Calculated properties

Ta<sub>5</sub>NbC<sub>6</sub> (tantalum niobium carbide) [C2/m] / r2SCAN / crystallographic density D<sub>x</sub> 13.30 g/cc / energy relative to competing phases 5 meV/atom / cohesive energy 8.34 eV atom⁻¹ / electronic DOS g(E<sub>F</sub>) 0.28 per eV per atom
AgSc<sub>7</sub>Hf<sub>16</sub>N<sub>16</sub> (silver scandium hafnium nitride) [Fmmm] / r2SCAN / crystallographic density D<sub>x</sub> 10.32 g/cc / energy relative to competing phases 219 meV/atom / cohesive energy 6.72 eV atom⁻¹ / electronic DOS g(E<sub>F</sub>) 0.44 per eV per atom
ScIn<sub>3</sub>S<sub>6</sub> (scandium indium sulfide) [I4<sub>1</sub>/amd] / r²SCAN+rVV10 / crystallographic density D<sub>x</sub> 4.13 g/cc / energy relative to competing phases 26 meV/atom / cohesive energy 4.17 eV atom⁻¹
Mg2ZrIn3 [Cmmm] / r2SCAN / crystallographic density D<sub>x</sub> 6.18 g/cc / energy relative to competing phases 8 meV/atom / cohesive energy 3.00 eV atom⁻¹ / electronic DOS g(E<sub>F</sub>) 0.31 per eV per atom
Hf<sub>36</sub>In<sub>18</sub>CN<sub>18</sub> [Cm], without spin polarization / r2SCAN / crystallographic density D<sub>x</sub> 11.92 g/cc / cohesive energy 6.13 eV atom⁻¹ / electronic DOS g(E<sub>F</sub>) 0.328 per eV per atom
Y<sub>7</sub>SbS<sub>5</sub> [Cmcm] / PBEsol / crystallographic density D<sub>x</sub> 5.21 g/cc / energy relative to competing phases 10 meV/atom / electronic DOS g(E<sub>F</sub>) 0.64 per eV per atom
Ag2WS4 [I-42m] / r²SCAN+rVV10 / crystallographic density D<sub>x</sub> 5.23 g/cc / energy relative to competing phases 106 meV/atom / cohesive energy 4.21 eV atom⁻¹
FeIn31Te16S32 [Cm] / r²SCAN+rVV10 / crystallographic density D<sub>x</sub> 4.51 g/cc / energy relative to competing phases 43 meV/atom / cohesive energy 3.42 eV atom⁻¹
intermetallic RuBe<sub>3</sub> [I4/mmm] / r2SCAN / crystallographic density D<sub>x</sub> 5.69 g/cc / energy relative to competing phases 47 meV/atom / cohesive energy 4.78 eV atom⁻¹ / electronic DOS g(E<sub>F</sub>) 0.08 per eV per atom
La<sub>15</sub>Ni<sub>20</sub>P<sub>20</sub>O<sub>10</sub>Cl [I4], without spin polarization / r2SCAN / crystallographic density D<sub>x</sub> 6.22 g/cc / cohesive energy 5.45 eV atom⁻¹ / electronic DOS g(E<sub>F</sub>) 0.397 per eV per atom
Ac<sub>2</sub>Sb<sub>3</sub>O<sub>9</sub>H<sub>3</sub> [Pnma] / r2SCAN / crystallographic density D<sub>x</sub> 6.49 g/cc / energy relative to competing phases 319 meV/atom / cohesive energy 4.52 eV atom⁻¹
Sc16H [P-3m1], no spin / r2SCAN / crystallographic density D<sub>x</sub> 3.01 g/cc / cohesive energy 3.95 eV atom⁻¹ / electronic DOS g(E<sub>F</sub>) 1.898 per eV per atom
Tb5ZnS4 [I4/m] / r2SCAN / crystallographic density D<sub>x</sub> 7.46 g/cc / energy relative to competing phases -5 meV/atom / electronic DOS g(E<sub>F</sub>) 0.31 per eV per atom
Rh<sub>6</sub>In<sub>3</sub>Sn<sub>2</sub>B<sub>2</sub> (rhodium indium tin boride) [P-62m] / r2SCAN / crystallographic density D<sub>x</sub> 9.66 g/cc / energy relative to competing phases 11 meV/atom / cohesive energy 4.99 eV atom⁻¹ / electronic DOS g(E<sub>F</sub>) 0.28 per eV per atom
Sc<sub>3</sub>BO<sub>6</sub> [Pnma] / r2SCAN / crystallographic density D<sub>x</sub> 3.70 g/cc / energy relative to competing phases 32 meV/atom / cohesive energy 7.06 eV atom⁻¹
CaHoGaO<sub>4</sub> (calcium holmium gallium oxide) [Pnma] / r2SCAN / crystallographic density D<sub>x</sub> 5.78 g/cc / energy relative to competing phases -11 meV/atom